First-principles data

Calculations on HgFe$_{16}$Ge$_7$O$_{32}$ in Cm with r2SCAN+U yield a formation energy of -1.65 eV per atom.
Calculations on Rb3NbTeS3 in Pnma with r2SCAN+rVV10 yield a formation energy of -1.35 eV per atom.
With r2SCAN, we obtain for Ba3Sc2O6 in I4/mmm a formation energy of -3.33 eV per atom.
Calculations on NiRu$_2$Os$_7$Cu$_6$Zn$_2$H$_2$ in P3m1 with r2SCAN yield a formation energy of 0.04 eV per atom.
Calculations on Ag$_{15}$Cd$_8$InSi$_8$Se$_{24}$S$_8$ in P1 with HSEsol yield a formation energy of -0.47 eV per atom.
With r2SCAN+D4, we obtain for AlMo3Si2ON8H3 in Cm a formation energy of -1.06 eV per atom.
Calculations on CdZnSeS in R3m with r2SCAN yield a formation energy of -0.79 eV per atom.
Calculations on CaRhAl in Pnma with r2SCAN yield a formation energy of -0.70 eV per atom.
With r2SCAN, we obtain for Er$_3$NiPd in R3 a formation energy of -0.57 eV per atom.
With r2SCAN+rVV10, we obtain for Bi$_2$Mg$_8$Te$_5$ in P3m1 a formation energy of -0.75 eV per atom.
With r2SCAN, we obtain for Ce$_4$CuO$_9$ in Fmmm a formation energy of -3.25 eV per atom.
Calculations on La$_9$Si$_6$O$_{26}$ in P3 with r2SCAN yield a formation energy of -3.48 eV per atom.
Calculations on Y$_3$MoO$_7$ in C222$_1$ with r2SCAN+U yield a formation energy of -3.39 eV per atom.
Calculations on Rb$_3$SnBr$_6$ in R$\bar{3}$ with r2SCAN+rVV10 yield a formation energy of -1.52 eV per atom.
Calculations on Mn$_5$AlB$_6$ in Pmmm with r2SCAN yield a formation energy of -0.38 eV per atom.
Calculations on Rb$_2$HfTe$_3$ in P2$_1$/c with r2SCANh yield a formation energy of -1.24 eV per atom.
Calculations on YCdAsSe in P-3 with r2SCAN+rVV10 yield a formation energy of -1.22 eV per atom.
With r2SCAN, we obtain for Na$_2$CaCl$_4$ in Pbam a formation energy of -2.36 eV per atom.
Calculations on HfTi$_5$Cr$_6$C$_9$ in Cm with r2SCAN yield a formation energy of -0.54 eV per atom.
Calculations on RbSnGeSiP$_3$ in Cmc2$_1$ with r2SCAN+rVV10 yield a formation energy of -0.33 eV per atom.
With r2SCAN, we obtain for Ba4Bi2O in I4mm a formation energy of -1.71 eV per atom.
Calculations on sodium disilicate in I$\bar{4}$c2 with r2SCAN yield a formation energy of -2.63 eV per atom. In the lab, Na2Si2O5 (phase not stated) shows a formation enthalpy of -589.8 kcal/mol.
Calculations on CsMn$_2$NbWSi$_8$O$_{24}$ in P2 with r2SCAN yield a formation energy of -2.77 eV per atom.
With HSE06, we obtain for LuUO$_4$ in I4$_1$/amd a formation energy of -3.67 eV per atom.